formula  space group  functional  result
cubic Nb₃InN₄ (niobium indium nitride)  Pm3̄m  DFT (PBEsol)  theoretical band gap 0.00 eV
orthorhombic intermetallic TaRuRhCo  Pmmm  PET-OMat-S (machine-learned potential)  energy of formation -0.32 eV/atom